First-principles data

Formula & Symmetry & Method & Electron density of states mass [m_e] & Effective density of conduction states at 300 K [per cm³] & Distance to the next conduction band [eV] & Hole mass [m_e] & Hole density of states mass [m_e] & Effective density of valence states at 300 K [per cm³] \\
\hline
CsPaUO6 & Imma & r2SCAN & 19 & 2.1e+21 & 0.00 & 4.8 & 8.4 & 6.1e+20 \\
MgInAlS4 & Imma & r2SCAN & 0.33 & 4.8e+18 & 0.21 & 0.97 & 1.2 & 3.4e+19 \\